Simulation summary

HSE06 hybrid DFT run on AgFeSnSe₄ in Imma, +2% biaxial strain in the (001) plane (remark: doubtful) finished: theoretical band-gap energy = 0.33 eV
HSE06 hybrid DFT run on ZnSiCl₆ in R3̄ finished: theoretical band-gap energy = 3.69 eV